Calculated properties

Calculations on the Fe interstitial in sapphire (Al2O3) (spin state with total moment 2 μB for defect charge +4 and 1 μB for defect charge +3) with r²SCAN (remark: an unsure charge correction; one charge would lose its carrier to a band) yield a configuration coordinate displacement ΔQ for the +4/+3 transition of 0.92 amu^½ Å and a maximum atomic displacement between charge states +4 and +3 of 0.06 Å.